Computed values

Pd$_2$La$_2$O$_5$ (space group P4$_2$/m), 300 K
functional: r2SCAN
heat-carrier mean free path (median): 81 nm
κ-weighted median phonon speed: 2.8 km/s
median τ$_{ph}$ (heat carriers): 20 ps

ordered RhTeI$_{0.5}$Br$_{0.5}$ (space group Cm), 600 K
functional: r²SCAN+rVV10
heat-carrier mean free path (median): 19 nm
κ-weighted median phonon speed: 1.9 km/s
median τ$_{ph}$ (heat carriers): 8.6 ps

VMg$_4$O$_5$ (space group I4/m), 300 K
functional: r²SCAN+U
heat-carrier mean free path (median): 71 nm
κ-weighted median phonon speed: 5.4 km/s
median τ$_{ph}$ (heat carriers): 11 ps

OsSbSe (space group P2$_1$/c), 300 K
functional: r2SCAN
heat-carrier mean free path (median): 85 nm
κ-weighted median phonon speed: 2.7 km/s
median τ$_{ph}$ (heat carriers): 31 ps

MnGa2Se2S2 (space group P1), at 600 K
functional: r2SCAN
heat-carrier mean free path (median): 55 nm
κ-weighted median phonon speed: 2.4 km/s
median τ$_{ph}$ (heat carriers): 21 ps

MnMg$_3$Te$_4$ (space group P$\bar{4}$m2), 300 K
functional: r²SCAN+rVV10
heat-carrier mean free path (median): 160 nm
κ-weighted median phonon speed: 1.9 km/s
median τ$_{ph}$ (heat carriers): 88 ps

TaAlO$_4$ (space group I4$_1$/a), 600 K
functional: r2SCAN
heat-carrier mean free path (median): 10 nm
κ-weighted median phonon speed: 3.4 km/s
median τ$_{ph}$ (heat carriers): 2.8 ps

NbO(AsO4) (space group P4/n), at 300 K
functional: r2SCAN
heat-carrier mean free path (median): 35 nm
κ-weighted median phonon speed: 3.1 km/s
median τ$_{ph}$ (heat carriers): 12 ps

lautite (CuAsS) (space group Pnma), 300 K
functional: r2SCAN
heat-carrier mean free path (median): 150 nm
κ-weighted median phonon speed: 2.4 km/s
median τ$_{ph}$ (heat carriers): 51 ps

Zn2MnTa2O8 (space group C2/c), at 300 K
functional: r²SCAN+U
heat-carrier mean free path (median): 41 nm
κ-weighted median phonon speed: 2.4 km/s
median τ$_{ph}$ (heat carriers): 16 ps

D019 Fe$_3$Ge, 600 K
functional: r2SCAN
heat-carrier mean free path (median): 2.6 nm
κ-weighted median phonon speed: 2.3 km/s
median τ$_{ph}$ (heat carriers): 1.1 ps

AlMg$_2$AgTe$_4$ (space group I$\bar{4}$2m), 300 K
functional: r²SCAN+rVV10
heat-carrier mean free path (median): 96 nm
κ-weighted median phonon speed: 1.7 km/s
median τ$_{ph}$ (heat carriers): 48 ps

Ca8Bi3Sb3 (space group C2), at 600 K
functional: r²SCAN+rVV10
heat-carrier mean free path (median): 10 nm
κ-weighted median phonon speed: 1.8 km/s
median τ$_{ph}$ (heat carriers): 4.5 ps

InBiS$_3$ (space group P2$_1$/m), 300 K
functional: r²SCAN+rVV10
heat-carrier mean free path (median): 25 nm
κ-weighted median phonon speed: 1.7 km/s
median τ$_{ph}$ (heat carriers): 14 ps

W$_2$InAgO$_8$ (space group C2/c), 300 K
functional: r2SCAN
heat-carrier mean free path (median): 27 nm
κ-weighted median phonon speed: 2.3 km/s
median τ$_{ph}$ (heat carriers): 10 ps

trirutile Ta$_2$NiO$_6$, 600 K
functional: r²SCAN+U
heat-carrier mean free path (median): 5.6 nm
κ-weighted median phonon speed: 2.8 km/s
median τ$_{ph}$ (heat carriers): 2.0 ps